DFT results

Crystal & Space group & Case & Method & Remark & Result \\
\hline
HfRhPdSn & F$\bar{4}$3m & (110) slab, t$_{film}$ = 6.9 Å & HSE03 & - & density of states within about 0.2 eV of the Fermi level 0.469 states/eV per atom \\
MnNiSTe & R3m & sheet, 2 layers & r2SCAN+rVV10 & doubtful & density of states within about 0.2 eV of the Fermi level 0.436 states/eV per atom; spin polarisation near the Fermi level 38.53 %; largest spin moment on one atom 4.090 μB \\
NbSe4 & P4/mcc & (100) surface, 17.6 Å film & DFT (PBEsol) & - & density of states within about 0.2 eV of the Fermi level 0.318 states/eV per atom \\
LaVNiP$_2$ & I$\bar{4}$m2 & (100) slab, t$_{film}$ = 3.8 Å & DFT (PBEsol) & - & density of states within about 0.2 eV of the Fermi level 0.274 states/eV per atom; spin polarisation near the Fermi level 78.03 %; largest spin moment on one atom 1.627 μB \\
CaInN & P4/nmm & (100) surface, 10.9 Å film & r2SCAN meta-GGA & - & density of states within about 0.2 eV of the Fermi level 0.145 states/eV per atom \\
Ti$_4$TaRu$_3$Cu$_2$ & R3m & (11$\bar{2}$0) slab, t$_{film}$ = 4.3 Å & r2SCAN meta-GGA & - & density of states within about 0.2 eV of the Fermi level 1.040 states/eV per atom \\
WAl & Fd$\bar{3}$m & (110) slab, t$_{film}$ = 8.8 Å & mBEEF & - & density of states within about 0.2 eV of the Fermi level 0.573 states/eV per atom \\
Ni$_2$VP$_3$ & Pmc2$_1$ & (110) slab, t$_{film}$ = 9.0 Å & r2SCAN-L & - & density of states within about 0.2 eV of the Fermi level 0.528 states/eV per atom \\